Simulation summary

optB88-vdW run on Zr3HfO8 in P-4m2, tetragonal, (110) biaxial strain, ε = -1.5% finished: calculated lowest direct band-gap energy E_dir = 4.076 eV